Formula	Space group	Case	Theory	Remark	Result
Rh2CoPb	I4/mmm	-	r²SCAN	doubtful: it relaxed to a cell whose proportions differ from the given one's by over 8%	net magnetization 0.6 μB per atom
NbIr2	Cmcm	-	MS1	doubtful: it includes the strain energy of another functional's geometry	ΔE_f -0.5 eV/atom
C46H54Si2	P-1	-	PET-MAD-S 1.6+D3(BJ) (machine-learned potential)	-	lowest zone-center optical phonon frequency (negative if imaginary) 31.09 1/cm
Mn5Pd	P-3m1	on the lattice of Co5Pd	N12	doubtful	near-Fermi-level density of states (DOS, window half-width ≈ 0.2 eV) 1.391 states/eV per atom; spin polarization near the Fermi level 11.34 %; highest spin moment of any atom 0.656 μ_B
VMn2Sn	P4/mmm	-	TM	doubtful	near-Fermi-level density of states (DOS, window half-width ≈ 0.2 eV) 0.529 states/eV per atom; average band velocity magnitude at E_F 3.251 10⁵ m/s; spin polarization near the Fermi level -10.36 %; highest spin moment of any atom 2.166 μ_B
ZrPd5Zn	P4/mmm	-	MACE-MPA-0 (machine-learned potential)	-	K_0 137 GPa
SrCu2O2	I4_1/amd	-	rigid-ion Morse (force field)	doubtful: it relaxed to a cell whose proportions differ from the given one's by over 8%	volume per atom 14 Å³ per atom
Ti2Co2SiGe	Pm	Pm order with 58% unlike pairs	BEEF-vdW	-	near-Fermi-level density of states (DOS, window half-width ≈ 0.4 eV) 0.776 states/eV per atom
β-Sn	-	-	mTASK	-	near-Fermi-level density of states (DOS, window half-width ≈ 0.2 eV) 0.399 states/eV per atom; average band velocity magnitude at E_F 14.66 10⁵ m/s
Ba2Ca2Cu4BiSb3	Cm	-	PBEsol	-	average Cu-site bond length (first coordination sphere) 2.844 Å
In3Al2GaN5Sb	Cm	-	PBEsol	-	volume per atom 16 Å³ per atom
Ta4Co7Ag	R-3m	-	r²SCAN	-	net magnetization 1.0 μB per atom
NiTeBr	R3m	-	PBEsol+DMFT	-	highest long-lived on-site d-electron moment in the paramagnetic (PM) phase 0.208 μ_B; largest instantaneous d-shell moment m_inst 1.027 μ_B; ratio of the quasiparticle effective mass to the band mass 1.382
C6H2F4O2	P2_1/c	at 1.5 GPa	HSE06+D3	-	volume per atom 10 Å³ per atom
Tl2O	R-3m	-0.75% uniaxial strain along [11-20]	PET-MAD-S 1.6+D3(BJ) (machine-learned potential)	-	strain energy 0.159 meV per atom; tension-positive uniaxial stress -0.331 GPa
RhGa	P2_13	+1% biaxial strain in the (001) plane	r²SCAN	-	crystal density 10.10 g/cc; ⟨d_NN⟩ 2.522 Å; shortest bond length from Ga to its first coordination sphere 2.522 Å; maximum distance from Ga to its first-shell neighbors 3.017 Å; strain perpendicular to the (001) plane -0.951 %